Calculated properties

compound & space group & functional & remark & ΔH$_{mix}$ relative to Be$_3$ZnTe$_4$ (P-43m) and Be$_3$ZnS$_4$ (P-43m) [meV atom⁻¹] \\
\hline
Be$_3$ZnTeS$_3$ & R3m & LDA & doubtful: it includes the strain energy of another functional's geometry & 73.90 \\
Be$_3$ZnTe$_3$S & R3m & HSE06 & - & 63.13 \\